Crystal; System; Theory; Remark; Result
Nb-doped 2H-WSe₂ (P63/mmc) with 4.17% of W sites substituted (6.7×10²⁰ cm⁻³); bulk layered crystal, periodic array of neutral dopants, at the undoped r2SCAN+rVV10 lattice, no spin-orbit coupling; TASK on r2SCAN+rVV10 geometries; the same calculation in HSE06 missed its lab check; "hole optical mass from rigid-band filling of the pure host to the same carrier concentration 0.816 mₑ; unscreened plasma energy of the undoped host in the rigid-band approximation at the same hole concentration 1.07 eV"
2H-WSe2 (P63/mmc) with P on 6.25% of the Se sites (2.0×10²¹ cm⁻³); bulk layered crystal, periodic array of neutral dopants, at the undoped r2SCAN+rVV10 lattice, no spin-orbit coupling; r2SCAN on r2SCAN+rVV10 geometries; the same calculation in HSE06 missed its lab check; "hole optical mass from rigid-band filling of the pure host to the same carrier concentration 0.904 mₑ; unscreened plasma energy of the undoped host in the rigid-band approximation at the same hole concentration 1.75 eV"
As-doped 2H-WSe₂ (P63/mmc) with 2.08% of Se sites substituted (6.7×10²⁰ cm⁻³); bulk layered crystal, periodic array of neutral dopants, at the undoped r2SCAN+rVV10 lattice, no spin-orbit coupling; TASK on r2SCAN+rVV10 geometries; the same calculation in HSE06 missed its lab check; "hole optical mass from rigid-band filling of the pure host to the same carrier concentration 0.816 mₑ; unscreened plasma energy of the undoped host in the rigid-band approximation at the same hole concentration 1.07 eV"
P-4m2 Si₃Ge doped with 1.5×10²¹ cm⁻³ As (4.17% of the Si sites); ordered alloy, periodic array of neutral dopants, site beside 2 Si and 2 Ge, at the undoped r2SCAN lattice, site symmetry mm2, no spin-orbit coupling; r2SCAN; "the same calculation in HSE06 missed its lab check; another form is close in energy, and other methods may prefer it"; "rigid-band electron optical effective mass of the undoped host at equal carrier density 0.461 mₑ; unscreened Drude plasma frequency of the pure host with equivalent rigid-band electron doping 2.12 eV"